First-principles data

| formula | symmetry | method | result |
|---|---|---|---|
| orthorhombic TaNiB | #63 | r2SCAN | ΔH_f -0.6 eV/atom |
| rhombohedral InGa12Al6 | #166 | r2SCAN | width of the hyperbolic region 0.00 eV; average imaginary part of the interband relative permittivity (800–2500 nm) 134 |